Relaxed structures from a DFT study of Ti substituting for Si at the coincidence interface of Si-terminated CoSi2(111) with N-terminated WC-type TaN(0001)

They can include metastable forms and reference structures, such as a clean host or a free molecule. Learned potentials proposed many of the starting structures, and made any amorphous part.

A slab (Co35N48Si69Ta36Ti), relaxed in r2SCAN with the first 45 atoms held:
189
Lattice="9.3964 3.255 0 -7.5171 6.51 0 0 0 36.38" pbc="T T F"
Ta 7.834 2.741 13.385
Ta 1.243 6.477 13.397
Ta -1.62 7.061 13.447
Ta -4.402 7.584 13.423
Ta 0.34 1.654 13.502
Ta 5.021 3.206 13.506
Ta 2.19 3.766 13.502
Ta -0.641 4.386 13.514
Ta -3.502 4.877 13.504
Ta 6.88 5.431 13.491
Ta 4.037 5.917 13.502
Ta 3.084 8.672 13.487
N -1.221 1.073 14.719
N 1.466 8.096 14.665
N -2.223 3.815 14.759
N 5.325 4.849 14.752
N -0.349 6.086 14.77
N -5.903 7.038 14.83
N 4.295 7.526 14.759
N -1.121 8.677 14.821
N 3.455 2.626 14.873
N 0.604 3.313 14.901
N 2.375 5.402 14.858
N -3.159 6.54 14.853
Si 0.085 7.573 15.648
Si -4.241 7.507 15.932
Si 1.646 4.193 16.083
Si -0.588 0.895 16.301
Si -2.207 4.074 16.448
Si 5.314 4.475 16.415
Si 3.679 7.435 16.369
Co -2.213 6.383 16.715
Co -6.064 6.495 16.767
Co 6.92 2.899 16.895
Co 3.489 3.047 16.857
Co 1.75 6.306 16.904
Co -0.223 3.015 17.001
Co 5.385 6.49 17.513
Si -0.274 5.268 17.642
Si -4.089 5.486 17.621
Si 1.522 8.485 17.634
Si -2.158 1.924 17.802
Si 5.203 1.877 17.822
Si 1.625 2.029 17.787
Si 3.479 5.184 17.825
N 1.542 0.548 6.513
N 6.242 2.172 6.504
N 3.427 2.716 6.516
N 0.609 3.262 6.521
N -2.211 3.803 6.524
N 8.124 4.349 6.513
N 5.307 4.887 6.523
N 2.492 5.427 6.514
N -0.333 5.969 6.507
N -3.156 6.51 6.512
N 4.364 7.598 6.52
N 1.545 8.142 6.5
Ta 3.112 1.078 7.578
Ta 0.295 1.626 7.587
Ta 7.812 2.709 7.564
Ta 4.995 3.249 7.584
Ta 2.178 3.792 7.588
Ta -0.644 4.336 7.591
Ta -3.465 4.875 7.592
Ta 6.874 5.423 7.594
Ta 4.058 5.961 7.593
Ta 1.237 6.503 7.567
Ta -1.587 7.045 7.571
Ta 3.113 8.674 7.578
N 1.546 0.539 9.144
N 6.243 2.166 9.133
N 3.429 2.708 9.148
N 8.127 4.347 9.144
N 2.493 5.413 9.145
N -0.334 5.957 9.137
N -3.154 6.499 9.143
N 1.551 8.132 9.128
N 0.609 3.253 9.154
N -2.212 3.794 9.157
N 5.308 4.878 9.156
N 4.368 7.585 9.152
Ta 7.815 2.714 10.536
Ta 1.236 6.502 10.54
Ta -1.587 7.046 10.549
Ta 3.113 1.078 10.553
Ta 0.297 1.63 10.57
Ta 4.996 3.251 10.568
Ta 2.177 3.79 10.571
Ta -0.647 4.336 10.576
Ta -3.468 4.873 10.576
Ta 6.873 5.427 10.578
Ta 4.056 5.958 10.578
Ta 3.114 8.673 10.558
N 1.54 0.534 12.001
N -1.255 1.105 11.991
N 6.249 2.165 11.976
N 3.439 2.707 12.006
N 0.612 3.267 12.024
N -2.214 3.808 12.03
N 5.311 4.867 12.024
N 2.49 5.401 11.996
N -0.342 5.971 11.979
N -3.158 6.495 11.992
N 4.35 7.582 12.02
N 1.55 8.13 11.952
Si -2.166 6.253 19.15
Si 7.146 2.968 19.212
Si -5.997 6.288 19.153
Si 1.563 6.271 19.194
Si -0.303 3.006 19.267
Si 3.431 3.012 19.251
Si 5.29 6.15 19.617
Co -4.082 5.135 19.867
Co -0.323 5.191 19.948
Co 1.536 8.439 19.936
Co 1.575 1.893 20.025
Co 5.279 1.873 20.044
Co 3.386 5.141 20.088
Co 7.219 5.125 20.063
Si -0.294 0.813 20.802
Si -2.171 4.096 20.785
Si 1.509 4.064 20.802
Si -4.1 7.287 20.793
Si -0.328 7.337 20.785
Si 3.389 7.361 20.786
Si 5.304 4.011 20.857
Si 1.548 1.894 22.324
Si -4.087 5.147 22.266
Si -0.325 5.172 22.285
Si 1.548 8.416 22.291
Si 5.307 1.882 22.35
Si 3.422 5.139 22.365
Si 7.186 5.143 22.366
Co -0.331 0.808 23.103
Co -2.2 4.081 23.072
Co 1.532 4.066 23.077
Co 5.3 4.056 23.135
Co -4.099 7.302 23.084
Co -0.314 7.328 23.092
Co 3.428 7.325 23.075
Si -5.974 6.224 23.849
Si -2.208 6.243 23.84
Si 5.317 6.248 23.845
Si -0.348 2.975 23.876
Si 3.423 2.961 23.877
Si 7.19 2.977 23.88
Si 1.551 6.249 23.873
Si 1.543 4.064 25.276
Si -0.35 0.811 25.401
Si 5.313 4.039 25.419
Si -2.195 4.066 25.379
Si -4.096 7.327 25.388
Si -0.311 7.333 25.395
Si 3.424 7.306 25.381
Co -2.232 6.267 26.145
Co -0.301 2.99 26.206
Co 3.392 2.994 26.208
Co 7.19 2.974 26.201
Co -5.983 6.192 26.152
Co 1.548 6.197 26.206
Co 5.352 6.241 26.152
Si 1.546 1.744 26.895
Si -4.085 5.147 26.921
Si -0.454 5.218 26.887
Si 3.554 5.22 26.89
Si 5.304 1.9 26.968
Si 7.195 5.143 26.969
Si 1.546 8.394 26.971
Ti 1.55 4.061 27.824
Si 7.189 2.975 28.509
Si -2.189 6.22 28.483
Si 5.291 6.221 28.488
Si -5.968 6.252 28.489
Si -0.465 2.896 28.586
Si 3.566 2.899 28.59
Si 1.548 6.389 28.588
Co 1.554 1.914 29.202
Co -4.086 5.146 29.194
Co -0.311 5.13 29.198
Co 3.407 5.14 29.2
Co 7.133 5.129 29.285
Co -2.167 8.36 29.283
Co 1.564 8.456 29.287
Si -0.322 0.81 29.939
Si -2.243 4.088 29.893
Si 5.302 4.064 29.936
Si -4.093 7.272 29.894
Si -0.33 7.307 29.938
Si 3.471 7.334 29.894

A slab (Co35N48Si69Ta36Ti), relaxed in r2SCAN with the first 45 atoms held:
189
Lattice="9.3964 3.255 0 -7.5171 6.51 0 0 0 36.38" pbc="T T F"
Ta 7.834 2.741 13.385
Ta 1.243 6.477 13.397
Ta -1.62 7.061 13.447
Ta -4.402 7.584 13.423
Ta 0.34 1.654 13.502
Ta 5.021 3.206 13.506
Ta 2.19 3.766 13.502
Ta -0.641 4.386 13.514
Ta -3.502 4.877 13.504
Ta 6.88 5.431 13.491
Ta 4.037 5.917 13.502
Ta 3.084 8.672 13.487
N -1.221 1.073 14.719
N 1.466 8.096 14.665
N -2.223 3.815 14.759
N 5.325 4.849 14.752
N -0.349 6.086 14.77
N -5.903 7.038 14.83
N 4.295 7.526 14.759
N -1.121 8.677 14.821
N 3.455 2.626 14.873
N 0.604 3.313 14.901
N 2.375 5.402 14.858
N -3.159 6.54 14.853
Si 0.085 7.573 15.648
Si -4.241 7.507 15.932
Si 1.646 4.193 16.083
Si -0.588 0.895 16.301
Si -2.207 4.074 16.448
Si 5.314 4.475 16.415
Si 3.679 7.435 16.369
Co -2.213 6.383 16.715
Co -6.064 6.495 16.767
Co 6.92 2.899 16.895
Co 3.489 3.047 16.857
Co 1.75 6.306 16.904
Co -0.223 3.015 17.001
Co 5.385 6.49 17.513
Si -0.274 5.268 17.642
Si -4.089 5.486 17.621
Si 1.522 8.485 17.634
Si -2.158 1.924 17.802
Si 5.203 1.877 17.822
Si 1.625 2.029 17.787
Si 3.479 5.184 17.825
N 1.542 0.548 6.513
N 6.242 2.172 6.504
N 3.427 2.716 6.516
N 0.609 3.262 6.521
N -2.211 3.803 6.524
N 8.124 4.349 6.513
N 5.307 4.886 6.523
N 2.492 5.427 6.514
N -0.333 5.969 6.507
N -3.156 6.51 6.512
N 4.364 7.598 6.52
N 1.545 8.142 6.5
Ta 3.112 1.078 7.578
Ta 0.295 1.626 7.587
Ta 7.812 2.709 7.565
Ta 4.995 3.249 7.584
Ta 2.177 3.792 7.588
Ta -0.644 4.336 7.591
Ta -3.465 4.875 7.592
Ta 6.874 5.423 7.594
Ta 4.058 5.961 7.593
Ta 1.237 6.503 7.567
Ta -1.587 7.045 7.571
Ta 3.113 8.674 7.578
N 1.546 0.539 9.144
N 6.243 2.166 9.133
N 3.429 2.708 9.148
N 8.127 4.347 9.145
N 2.493 5.413 9.145
N -0.334 5.957 9.137
N -3.154 6.499 9.143
N 1.551 8.132 9.128
N 0.609 3.253 9.155
N -2.212 3.794 9.157
N 5.308 4.878 9.156
N 4.368 7.585 9.152
Ta 7.815 2.714 10.536
Ta 1.236 6.502 10.54
Ta -1.587 7.046 10.549
Ta 3.113 1.078 10.553
Ta 0.297 1.63 10.57
Ta 4.996 3.251 10.568
Ta 2.177 3.79 10.571
Ta -0.647 4.336 10.576
Ta -3.468 4.873 10.576
Ta 6.873 5.427 10.578
Ta 4.056 5.958 10.578
Ta 3.114 8.674 10.558
N 1.54 0.534 12.001
N -1.255 1.105 11.991
N 6.249 2.165 11.976
N 3.439 2.707 12.006
N 0.612 3.267 12.024
N -2.214 3.808 12.03
N 5.311 4.867 12.024
N 2.49 5.401 11.996
N -0.342 5.971 11.979
N -3.158 6.495 11.992
N 4.35 7.582 12.02
N 1.55 8.13 11.952
Si 3.426 3.01 19.249
Si 7.142 2.969 19.211
Si -6.002 6.288 19.152
Si -2.17 6.251 19.15
Si 1.557 6.27 19.192
Si -0.307 3.005 19.266
Si 5.271 6.147 19.615
Co -4.087 5.131 19.863
Co 1.531 8.438 19.931
Co 1.571 1.893 20.03
Co 5.274 1.872 20.041
Co -0.326 5.186 19.956
Co 3.372 5.134 20.097
Co 7.206 5.129 20.055
Si -0.303 0.812 20.793
Si -2.178 4.092 20.782
Si 1.503 4.059 20.815
Si -4.101 7.284 20.79
Si -0.331 7.336 20.779
Si 3.381 7.36 20.783
Si 5.297 4.009 20.851
Si 1.545 1.893 22.334
Si 5.297 1.884 22.347
Si -4.097 5.145 22.259
Si -0.335 5.162 22.3
Si 1.538 8.413 22.284
Si 3.407 5.142 22.378
Si 7.176 5.143 22.357
Co -0.339 0.804 23.082
Co -2.222 4.077 23.067
Co 1.525 4.064 23.107
Co 5.29 4.057 23.124
Co -4.098 7.291 23.078
Co -0.327 7.323 23.076
Co 3.422 7.334 23.071
Si -0.353 2.977 23.844
Si -5.983 6.234 23.843
Si -2.209 6.234 23.843
Si 1.542 6.241 23.849
Si 5.3 6.242 23.845
Si 3.407 2.957 23.856
Si 7.181 2.973 23.852
Si -0.343 0.805 25.387
Si -2.223 4.065 25.38
Si 1.54 4.065 25.4
Si 5.291 4.057 25.411
Si -4.093 7.316 25.387
Si -0.336 7.311 25.385
Si 3.421 7.314 25.381
Co -0.342 2.98 26.137
Co 7.173 2.969 26.146
Co -5.974 6.227 26.137
Co 3.411 2.97 26.165
Co -2.216 6.232 26.154
Co 1.544 6.233 26.158
Co 5.3 6.229 26.157
Si 1.521 1.878 26.918
Si 5.3 1.888 26.942
Si -4.098 5.147 26.927
Si -0.338 5.142 26.936
Si 3.419 5.142 26.94
Si 7.193 5.135 26.91
Si 1.542 8.415 26.915
Si -0.344 2.98 28.446
Si -5.973 6.23 28.445
Si 3.43 2.985 28.457
Si 7.174 2.968 28.45
Si -2.219 6.23 28.451
Si 1.544 6.213 28.453
Si 5.278 6.234 28.455
Co 1.522 1.888 29.207
Co 5.279 1.873 29.232
Co -4.078 5.135 29.216
Co 3.419 5.143 29.236
Co 7.182 5.133 29.198
Co -0.342 5.168 29.226
Co 1.547 8.412 29.205
Si -2.207 4.029 29.86
Si 1.537 4.048 29.87
Si 5.307 4.061 29.871
Si -4.134 7.318 29.87
Si -0.317 7.34 29.87
Si 3.412 7.32 29.866
Ti -0.341 0.805 30.086
